Crystal, Case, Theory, Remark, Result
low-density amorphous InGaZnO4 (5.24 g/cm³), "Zn atom (bonded to 4 O; 3.53 Å from the defect) at an O vacancy holding two H (charge 0; as two H on metals; the missing O was bonded to 2 In and 2 Zn; nearest metals In at 1.9 Å, In at 2.2 Å, Zn at 2.3 Å, Zn at 2.3 Å and Ga at 3.4 Å)", r²SCAN, not checked against measurements; a learned potential made the glass; with the core hole its sign may differ, "initial-state chemical shift of the Zn 1s binding energy from its mean in the defect-free film 0.55 eV; Zn 1s binding energy shift without final-state effects, relative to the same atom in the absence of the defect 0.12 eV"
gas-phase reaction BHI2 → BI2 + H, -, a collision-limit estimate on ωB97M-V//PBE0-D3(BJ), not checked against measurements, log₁₀ of the upper-bound high-pressure-limit rate coefficient in s⁻¹ at 200 °C -30.7; log₁₀ of the upper-bound high-pressure-limit rate coefficient in s⁻¹ at 300 °C -22.4; log₁₀ of the upper-bound high-pressure-limit rate coefficient in s⁻¹ at 400 °C -16.6
a-InZnO (In:Zn = 1:5), "Zn atom (bonded to 4 O; 2.70 Å from the defect) at interstitial H (charge +1; as a hydroxyl; nearest metals Zn at 2.5 Å, Zn at 2.5 Å, Zn at 2.6 Å, Zn at 2.7 Å and Zn at 2.8 Å)", HSE06 on r²SCAN geometries, such values missed their lab check; a learned potential made the glass; includes a lasting rearrangement of the glass, C_Q (e²qQ/h) of ⁶⁷Zn 31.7 MHz
amorphous In-Ga-Zn oxide (In:Ga:Zn = 4:2:3), "O atom (bonded to 1 In, 1 Ga and 1 Zn at 1.85 to 2.15 Å), defect-free, quenched sample 6", HSE06 on r²SCAN geometries, such values missed their lab check; a learned potential made the glass, C_Q(¹⁷O) 3.99 MHz
"atomic H adsorbed on fluorinated anatase TiO2(101), with 5.2 terminal F and 5.2 bridging F per nm²", coverage 0.86 per nm², r²SCAN+rVV10, "a self-trapped state could be lower; the gap nearly closes, so it's sensitive to the cell and method", "Bader charge on the adsorbate (net, positive for electron loss) 0.64 e; vacuum energy level shift on adsorption -0.31 eV; absolute value of the Hirshfeld magnetic moment on the adsorbate 0.00 Bohr magnetons"
the Cu vacancy on fcc Cu(210), ideal cut, PBEsol + transition-state theory with r²SCAN vibrations, the same calculation in r2SCAN missed its lab check on pure metals' adatoms; this ideal face wouldn't be stable in equilibrium, log10 of the defect diffusivity along [001] in cm²/s at 300 °C -7.3
the gas-phase reaction YBr2 → YBr + Br, -, a collision-limit estimate on ωB97M-V//PBE0-D3(BJ), not checked against measurements, log₁₀ of the upper-bound high-pressure-limit rate coefficient in s⁻¹ at 200 °C -29.5; log₁₀ of the upper-bound high-pressure-limit rate coefficient in s⁻¹ at 300 °C -21.7; log₁₀ of the upper-bound high-pressure-limit rate coefficient in s⁻¹ at 400 °C -16.3
C2H5(ads) → CH3(ads) + CH2(ads) on Si-terminated t-MoSi2(112), -, harmonic transition-state theory on r²SCAN+rVV10//rev-vdW-DF2, the same calculation in rev-vdW-DF2 missed its lab check on barriers, "200 °C forward rate constant, log10(k/s⁻¹) -14.2; 300 °C forward rate constant, log10(k/s⁻¹) -9.5; 400 °C forward rate constant, log10(k/s⁻¹) -6.2; log10 kb (s⁻¹ per site, unit coverages) at 300 °C -10.9"